[PBE+D3(BJ)] Ga₂AlAs₂Sb (No. 156), (112̄0) surface, film thickness 4.2 Å: ionization potential (IP) = 5.20 eV
[LDA] tetradymite-type Sb₂SeTe₂ (No. 166), 2D form, 1-layer: ionization potential (IP) = 5.14 eV
[HSE06@PBE] BN, Ge_{B} in a sheet, 1 in every 16 substituted (remark: doubtful): ionization potential (IP) = 5.79 eV
[PBE+D3(BJ)] stishovite (SiO₂) (No. 136), (110) surface, film thickness 14.7 Å: ionization potential (IP) = 7.72 eV [measured: SiO2 (amorphous): ionisation energy 9.4 eV]